DFT results

Li2TlCrF6 (space group C2/c) / r2SCAN + SOC / magnetocrystalline anisotropy K 0.017 MJ/m³
TiCoCu (space group Cmcm) / r2SCAN + SOC / magnetocrystalline anisotropy K 0.017 MJ/m³ / magnetocrystalline energy 0.0040 meV per magnetic atom